Calculated properties

| compound | space group | theory | result |
|---|---|---|---|
| La$_{2}$Ni$_{4}$CuSn$_{3}$ | P$\bar{4}$m2 | r2SCAN meta-GGA | average Bader charge of La 1.54 e; average Bader charge of Ni -0.55 e; average Bader charge of Cu -0.23 e; average Bader charge of Sn -0.22 e |
| HfNb5C4 | C2/m | r2SCAN meta-GGA | average Bader charge of Hf 1.98 e; average Bader charge of Nb 1.16 e; average Bader charge of C -1.95 e |
| Pd$_{6}$SnAs | P4/mmm | r2SCAN meta-GGA | average Bader charge of Pd -0.17 e; average Bader charge of Sn 0.88 e; average Bader charge of As 0.14 e |
| Ba$_{2}$CuMoO$_{6}$ | I4/mmm | r2SCAN+U | average Bader charge of Ba 1.61 e; average Bader charge of Cu 1.26 e; average Bader charge of Mo 2.86 e; average Bader charge of O -1.22 e |
| La$_{2}$C | Cmce | r2SCAN+rVV10 | average Bader charge of La 0.98 e; average Bader charge of C -1.96 e |
| Tl2PbGeCl6 | C2/m | r2SCAN+rVV10 | average Bader charge of Tl 0.78 e; average Bader charge of Pb 1.32 e; average Bader charge of Ge 1.21 e; average Bader charge of Cl -0.68 e |
| Y2Pt4CuAl3 | P-4m2 | r2SCAN meta-GGA | average Bader charge of Y 1.84 e; average Bader charge of Pt -2.31 e; average Bader charge of Cu -0.03 e; average Bader charge of Al 1.87 e |
| HfPd$_{4}$Au$_{5}$ | P$\bar{1}$ | r2SCAN meta-GGA | average Bader charge of Hf 1.94 e; average Bader charge of Pd -0.15 e; average Bader charge of Au -0.27 e |
| TiVMoCo | F$\bar{4}$3m | r2SCAN meta-GGA | average Bader charge of Ti 1.23 e; average Bader charge of V 0.76 e; average Bader charge of Mo -0.90 e; average Bader charge of Co -1.08 e |
| IrPtSn$_{2}$ | Pmma | r2SCAN meta-GGA | average Bader charge of Ir -0.95 e; average Bader charge of Pt -0.89 e; average Bader charge of Sn 0.92 e |
| Ti$_{3}$Rh$_{4}$Sn | Pmma | r2SCAN meta-GGA | average Bader charge of Ti 1.46 e; average Bader charge of Rh -1.19 e; average Bader charge of Sn 0.37 e |
| TiCl$_{3}$ (titanium trichloride) | P$\bar{1}$ | r2SCAN+U+rVV10 | average Bader charge of Ti 1.92 e; average Bader charge of Cl -0.64 e |
| MgMo$_{2}$O$_{4}$ | Cm | r2SCAN+U | average Bader charge of Mg 1.75 e; average Bader charge of Mo 1.89 e; average Bader charge of O -1.38 e |
| Fe$_{3}$Cr$_{2}$Si$_{3}$O$_{12}$ | Cc | r2SCAN+U | average Bader charge of Fe 1.53 e; average Bader charge of Cr 1.94 e; average Bader charge of Si 3.30 e; average Bader charge of O -1.53 e |
| Ti$_{2}$NbRu | P4/mmm | r2SCAN meta-GGA | average Bader charge of Ti 1.15 e; average Bader charge of Nb -0.63 e; average Bader charge of Ru -1.68 e |
| V$_{4}$O$_{5}$F$_{7}$ | P1 | r2SCAN+U | average Bader charge of V 2.33 e; average Bader charge of O -0.87 e; average Bader charge of F -0.71 e |
| BaNpTiO$_{6}$ | P$\bar{3}$1c | r2SCAN+U | average Bader charge of Ba 1.71 e; average Bader charge of Np 2.81 e; average Bader charge of Ti 2.36 e; average Bader charge of O -1.14 e |
| MnGa$_{2}$Br$_{8}$ | C2/m | r2SCAN+U+rVV10 | average Bader charge of Mn 1.36 e; average Bader charge of Ga 1.40 e; average Bader charge of Br -0.52 e |
| FeCoNiGa | F$\bar{4}$3m | r2SCAN meta-GGA | average Bader charge of Fe 0.41 e; average Bader charge of Co -0.19 e; average Bader charge of Ni -0.41 e; average Bader charge of Ga 0.19 e |
| Cs2NaRh3F12 | R-3m | r2SCAN meta-GGA | average Bader charge of Cs 0.95 e; average Bader charge of Na 0.90 e; average Bader charge of Rh 1.69 e; average Bader charge of F -0.66 e |
| Ba2ScAlSe5 | Cmc21 | r2SCAN+rVV10 | average Bader charge of Ba 1.45 e; average Bader charge of Sc 1.81 e; average Bader charge of Al 2.21 e; average Bader charge of Se -1.38 e |
| C$_{24}$H$_{22}$Cl$_{2}$N$_{4}$O$_{6}$ | P$\bar{1}$ | r2SCAN+rVV10 | average Bader charge of C 0.40 e; average Bader charge of H 0.16 e; average Bader charge of O -1.18 e; average Bader charge of N -1.36 e; average Bader charge of Cl -0.26 e |
| Rb$_{2}$U$_{3}$O$_{8}$(SeO$_{3}$)$_{2}$ | P$\bar{1}$ | r2SCAN meta-GGA | average Bader charge of Rb 0.91 e; average Bader charge of U 3.06 e; average Bader charge of Se 2.10 e; average Bader charge of O -1.08 e |
| BaMg$_{2}$Ge$_{2}$ | P4/nmm | r2SCAN meta-GGA | average Bader charge of Ba 1.20 e; average Bader charge of Mg 1.49 e; average Bader charge of Ge -2.09 e |
| Ba3AgIn3 | C2/m | r2SCAN meta-GGA | average Bader charge of Ba 1.15 e; average Bader charge of Ag -0.74 e; average Bader charge of In -0.90 e |
| W$_{2}$Co$_{3}$Si | P6$_{3}$/mmc | r2SCAN meta-GGA | average Bader charge of W 0.60 e; average Bader charge of Co -0.45 e; average Bader charge of Si 0.15 e |
| BaLaPt8B2 | P6/mmm | r2SCAN meta-GGA | average Bader charge of Ba 1.31 e; average Bader charge of La 1.75 e; average Bader charge of Pt -0.46 e; average Bader charge of B 0.31 e |
| CsSeS | P$\bar{1}$ | r2SCAN+rVV10 | average Bader charge of Cs 0.80 e; average Bader charge of Se -0.10 e; average Bader charge of S -0.71 e |
| C$_{8}$H$_{7}$BrO$_{3}$ | P2$_{1}$/c | r2SCAN+rVV10 | average Bader charge of C 0.32 e; average Bader charge of H 0.16 e; average Bader charge of O -1.21 e; average Bader charge of Br -0.05 e |
| Ca$_{3}$AsCl$_{3}$ | Pm$\bar{3}$m | r2SCAN+rVV10 | average Bader charge of Ca 1.52 e; average Bader charge of As -2.00 e; average Bader charge of Cl -0.85 e |
| Pd$_{10}$Au$_{11}$Sn$_{3}$ | P4mm | r2SCAN meta-GGA | average Bader charge of Pd -0.22 e; average Bader charge of Au -0.04 e; average Bader charge of Sn 0.87 e |
| FeSn$_{2}$V$_{3}$(PO$_{4}$)$_{6}$ | P1 | r2SCAN+U | average Bader charge of Fe 2.03 e; average Bader charge of Sn 1.56 e; average Bader charge of V 2.27 e; average Bader charge of P 3.90 e; average Bader charge of O -1.47 e |